First-principles data

With a calculation of effective masses (r²SCAN on HSE06's structure, without spin-orbit coupling), we obtain for ordered Mg0.75Zn0.25S (space group P-43m) an electron effective mass for density of states calculations of 0.27 mₑ, a DOS effective mass md* for holes of 4.58 mₑ, an average hole effective mass of 1.37 mₑ, a minimum CB to CB+1 separation ΔE_min around the CBM of 0.56 eV, an electron effective mass in the lightest direction of 0.27 mₑ and a maximum directional electron effective mass of 0.27 mₑ.
With a calculation of effective masses (r²SCAN on HSE06's structure, without spin-orbit coupling), we obtain for BeZn3O4 (space group I-42m) an electron effective mass for density of states calculations of 0.29 mₑ, a DOS effective mass md* for holes of 3.12 mₑ, an average hole effective mass of 1.70 mₑ, a minimum CB to CB+1 separation ΔE_min around the CBM of 3.91 eV, an electron effective mass in the lightest direction of 0.29 mₑ and a maximum directional electron effective mass of 0.30 mₑ.
With a calculation of effective masses (r²SCAN on HSE06's structure, without spin-orbit coupling), we obtain for ordered In0.25Al0.75N (space group Cm) an electron effective mass for density of states calculations of 0.26 mₑ, a DOS effective mass md* for holes of 3.54 mₑ, an average hole effective mass of 1.51 mₑ, a minimum CB to CB+1 separation ΔE_min around the CBM of 2.03 eV, an electron effective mass in the lightest direction of 0.25 mₑ and a maximum directional electron effective mass of 0.28 mₑ.
Calculations on InS (space group Pnnm) with r²SCAN, without spin-orbit coupling, at 300 K yield an electron effective mass for density of states calculations of 0.69 mₑ and a DOS effective mass md* for holes of 1.06 mₑ.
With a calculation of effective masses (r²SCAN on HSE06's structure, without spin-orbit coupling), we obtain for Cs2GeF6 (space group Fm-3m) an electron effective mass for density of states calculations of 0.59 mₑ, a minimum CB to CB+1 separation ΔE_min around the CBM of 2.15 eV, an electron effective mass in the lightest direction of 0.59 mₑ, a maximum directional electron effective mass of 0.59 mₑ, an absolute CBM offset between spin channels of 0.00 eV and an energy separation to the next conduction band at the CBM of 2.21 eV.
With DFT-r2SCAN, we obtain for orthorhombic perovskite ScYO3 an electron effective mass for density of states calculations of 4.21 mₑ, a DOS effective mass md* for holes of 1.91 mₑ, a minimum CB to CB+1 separation ΔE_min around the CBM of 0.00 eV, an electron effective mass in the lightest direction of 1.79 mₑ, a maximum directional electron effective mass of 5.06 mₑ and an absolute CBM offset between spin channels of 0.00 eV.
With a calculation of effective masses (r²SCAN on HSE06's structure, without spin-orbit coupling), we obtain for Zn4Te3Se (space group P-43m) an electron effective mass for density of states calculations of 0.12 mₑ, a DOS effective mass md* for holes of 1.69 mₑ, an average hole effective mass of 0.55 mₑ, a minimum CB to CB+1 separation ΔE_min around the CBM of 1.21 eV, an electron effective mass in the lightest direction of 0.13 mₑ and a maximum directional electron effective mass of 0.13 mₑ.
Calculations on Aurivillius-phase Nb2Bi2BaO9 with a calculation of effective masses (r²SCAN on HSE06's structure, without spin-orbit coupling) yield an electron effective mass for density of states calculations of 1.14 mₑ, a DOS effective mass md* for holes of 4.69 mₑ, an average hole effective mass of 2.61 mₑ, a minimum CB to CB+1 separation ΔE_min around the CBM of 0.04 eV, an electron effective mass in the lightest direction of 0.31 mₑ and an absolute CBM offset between spin channels of 0.00 eV.
With DFT-r2SCAN, we obtain for SrAs2O6 (space group P-31m) an electron effective mass for density of states calculations of 0.48 mₑ, a DOS effective mass md* for holes of 17.34 mₑ, a minimum CB to CB+1 separation ΔE_min around the CBM of 1.68 eV, an electron effective mass in the lightest direction of 0.43 mₑ, a maximum directional electron effective mass of 0.63 mₑ and an absolute CBM offset between spin channels of 0.00 eV.
With a calculation of effective masses (r²SCAN on HSE06's structure, without spin-orbit coupling), we obtain for ordered Ga0.5Al0.5Cl2 (space group P2_1/c) an electron effective mass for density of states calculations of 2.62 mₑ, a DOS effective mass md* for holes of 13.17 mₑ, an average hole effective mass of 11.27 mₑ, a minimum CB to CB+1 separation ΔE_min around the CBM of 0.00 eV, an electron effective mass in the lightest direction of 1.03 mₑ and a maximum directional electron effective mass of 2.84 mₑ.
With a calculation of effective masses (r²SCAN on HSE06's structure, without spin-orbit coupling), we obtain for RbCO2N4 (space group C2/c) an electron effective mass for density of states calculations of 11.20 mₑ, a DOS effective mass md* for holes of 19.22 mₑ, an average hole effective mass of 28.67 mₑ, a minimum CB to CB+1 separation ΔE_min around the CBM of 0.07 eV, an electron effective mass in the lightest direction of 2.35 mₑ and an absolute CBM offset between spin channels of 0.00 eV.
With r²SCAN, without spin-orbit coupling, at 300 K, we obtain for Ba3IrC3N3 (space group P6_3/m) an electron effective mass for density of states calculations of 0.70 mₑ and a DOS effective mass md* for holes of 4.95 mₑ.
With DFT-r2SCAN, we obtain for Mg2GeSiN4 (space group Pc) an electron effective mass for density of states calculations of 0.31 mₑ, a DOS effective mass md* for holes of 2.30 mₑ, a minimum CB to CB+1 separation ΔE_min around the CBM of 1.82 eV, an electron effective mass in the lightest direction of 0.31 mₑ, a maximum directional electron effective mass of 0.33 mₑ and an absolute CBM offset between spin channels of 0.00 eV.
With DFT-r2SCAN, we obtain for Sn3GeO8 (space group P3221) an electron effective mass for density of states calculations of 0.36 mₑ, a DOS effective mass md* for holes of 22.52 mₑ, a minimum CB to CB+1 separation ΔE_min around the CBM of 1.61 eV, an electron effective mass in the lightest direction of 0.34 mₑ, a maximum directional electron effective mass of 0.39 mₑ and an absolute CBM offset between spin channels of 0.00 eV.
With r²SCAN+rVV10, we obtain for pyroxene-type GaBiO3 an electron effective mass for density of states calculations of 0.36 mₑ, a DOS effective mass md* for holes of 2.48 mₑ, a minimum CB to CB+1 separation ΔE_min around the CBM of 1.65 eV, an electron effective mass in the lightest direction of 0.34 mₑ, a maximum directional electron effective mass of 0.38 mₑ and an absolute CBM offset between spin channels of 0.00 eV.
With a calculation of effective masses (r²SCAN on HSE06's structure, without spin-orbit coupling), we obtain for Nb4Ca3O12F2 (space group R-3m) an electron effective mass for density of states calculations of 1.24 mₑ, a DOS effective mass md* for holes of 7.59 mₑ, an average hole effective mass of 2.35 mₑ, a minimum CB to CB+1 separation ΔE_min around the CBM of 0.00 eV, an electron effective mass in the lightest direction of 0.62 mₑ and a maximum directional electron effective mass of 1.01 mₑ.
Calculations on Mo4Sr7O19 (space group C2/m) with a calculation of effective masses (r²SCAN on HSE06's structure, without spin-orbit coupling) yield an electron effective mass for density of states calculations of 3.59 mₑ, a DOS effective mass md* for holes of 9.71 mₑ, an average hole effective mass of 11.18 mₑ, a minimum CB to CB+1 separation ΔE_min around the CBM of 0.01 eV, an electron effective mass in the lightest direction of 0.60 mₑ and a maximum directional electron effective mass of 22.09 mₑ.
With DFT-r2SCAN, we obtain for Al4CON2 (space group Pmn2_1) an electron effective mass for density of states calculations of 0.30 mₑ, a DOS effective mass md* for holes of 1.39 mₑ, a minimum CB to CB+1 separation ΔE_min around the CBM of 1.20 eV, an electron effective mass in the lightest direction of 0.30 mₑ, a maximum directional electron effective mass of 0.32 mₑ and an absolute CBM offset between spin channels of 0.00 eV.
Calculations on cristobalite-like GeSe2 (space group I-42d) with a calculation of effective masses (r²SCAN on HSE06+D3's structure, without spin-orbit coupling) yield an electron effective mass for density of states calculations of 0.86 mₑ, a DOS effective mass md* for holes of 0.67 mₑ, an average hole effective mass of 0.66 mₑ, a minimum CB to CB+1 separation ΔE_min around the CBM of 0.00 eV, an electron effective mass in the lightest direction of 0.48 mₑ and a maximum directional electron effective mass of 0.55 mₑ.
With r²SCAN+rVV10, we obtain for In2ScCl5 (space group Pnma) an electron effective mass for density of states calculations of 5.67 mₑ, a DOS effective mass md* for holes of 6.06 mₑ, a minimum CB to CB+1 separation ΔE_min around the CBM of 0.00 eV, an electron effective mass in the lightest direction of 0.88 mₑ, an absolute CBM offset between spin channels of 0.00 eV and an energy separation to the next conduction band at the CBM of 0.00 eV.
With a calculation of effective masses (r²SCAN on HSE06's structure, without spin-orbit coupling), we obtain for Ti3GeO8 (space group C222) an electron effective mass for density of states calculations of 1.81 mₑ, a DOS effective mass md* for holes of 5.75 mₑ, an average hole effective mass of 3.27 mₑ, a minimum CB to CB+1 separation ΔE_min around the CBM of 0.37 eV, an electron effective mass in the lightest direction of 0.71 mₑ and a maximum directional electron effective mass of 20.99 mₑ.
Calculations on wurtz-stannite CdLi2GeS4 with r²SCAN+rVV10 yield an electron effective mass for density of states calculations of 0.30 mₑ, a DOS effective mass md* for holes of 2.05 mₑ, a minimum CB to CB+1 separation ΔE_min around the CBM of 0.42 eV, an electron effective mass in the lightest direction of 0.21 mₑ, a maximum directional electron effective mass of 0.38 mₑ and an absolute CBM offset between spin channels of 0.00 eV.
With r²SCAN, without spin-orbit coupling, at 300 K, we obtain for In2HgO4 (space group Fd-3m) an electron effective mass for density of states calculations of 0.13 mₑ and a DOS effective mass md* for holes of 22.81 mₑ.
With r²SCAN+rVV10, we obtain for ZnZrCl6 (space group P-31c) an electron effective mass for density of states calculations of 3.69 mₑ, a DOS effective mass md* for holes of 13.89 mₑ, a minimum CB to CB+1 separation ΔE_min around the CBM of 0.00 eV, an electron effective mass in the lightest direction of 2.81 mₑ, a maximum directional electron effective mass of 12.04 mₑ and an absolute CBM offset between spin channels of 0.00 eV.
Calculations on BaCaTi2O6 (space group Amm2) with r²SCAN, without spin-orbit coupling, at 300 K yield an electron effective mass for density of states calculations of 1.85 mₑ and a DOS effective mass md* for holes of 3.29 mₑ.
Calculations on SrHfO3 (space group Pnma) with DFT-r2SCAN yield an electron effective mass for density of states calculations of 0.88 mₑ, a DOS effective mass md* for holes of 9.92 mₑ, a minimum CB to CB+1 separation ΔE_min around the CBM of 0.01 eV, an electron effective mass in the lightest direction of 0.52 mₑ, a maximum directional electron effective mass of 0.93 mₑ and an absolute CBM offset between spin channels of 0.00 eV.
With a calculation of effective masses (r²SCAN on HSE06's structure, without spin-orbit coupling), we obtain for xenotime-type LuAsO4 an electron effective mass for density of states calculations of 0.43 mₑ, a DOS effective mass md* for holes of 8.48 mₑ, an average hole effective mass of 3.40 mₑ, a minimum CB to CB+1 separation ΔE_min around the CBM of 2.08 eV, an electron effective mass in the lightest direction of 0.40 mₑ and a maximum directional electron effective mass of 0.46 mₑ.
With r²SCAN+rVV10, we obtain for InGeTe3 (space group P-31m) an electron effective mass for density of states calculations of 0.49 mₑ, a DOS effective mass md* for holes of 2.18 mₑ, a minimum CB to CB+1 separation ΔE_min around the CBM of 0.06 eV, an electron effective mass in the lightest direction of 0.33 mₑ, a maximum directional electron effective mass of 0.43 mₑ and an absolute CBM offset between spin channels of 0.00 eV.
With a calculation of effective masses (r²SCAN on HSE06's structure, without spin-orbit coupling), we obtain for AlSiCN (space group Pmn21) an electron effective mass for density of states calculations of 1.13 mₑ, a DOS effective mass md* for holes of 1.06 mₑ, an average hole effective mass of 0.66 mₑ, a minimum CB to CB+1 separation ΔE_min around the CBM of 0.00 eV, an electron effective mass in the lightest direction of 0.34 mₑ and a maximum directional electron effective mass of 0.73 mₑ.
Calculations on AlInSeS2 (space group Cmc2_1) with a calculation of effective masses (r²SCAN on HSE06's structure, without spin-orbit coupling) yield an electron effective mass for density of states calculations of 0.41 mₑ, a DOS effective mass md* for holes of 3.96 mₑ, an average hole effective mass of 2.35 mₑ, a minimum CB to CB+1 separation ΔE_min around the CBM of 0.76 eV, an electron effective mass in the lightest direction of 0.38 mₑ and a maximum directional electron effective mass of 0.55 mₑ.
Calculations on CdGe2O5 (space group P-1) with r²SCAN+rVV10 yield an electron effective mass for density of states calculations of 0.27 mₑ, a DOS effective mass md* for holes of 7.10 mₑ, a minimum CB to CB+1 separation ΔE_min around the CBM of 3.38 eV, an electron effective mass in the lightest direction of 0.25 mₑ, a maximum directional electron effective mass of 0.29 mₑ and an absolute CBM offset between spin channels of 0.00 eV.
With a calculation of effective masses (r²SCAN on HSE06's structure, without spin-orbit coupling), we obtain for ordered ZnTe0.25S0.75 (space group R3m) an electron effective mass for density of states calculations of 0.18 mₑ, a DOS effective mass md* for holes of 1.83 mₑ, an average hole effective mass of 0.61 mₑ, a minimum CB to CB+1 separation ΔE_min around the CBM of 0.89 eV, an electron effective mass in the lightest direction of 0.18 mₑ and a maximum directional electron effective mass of 0.19 mₑ.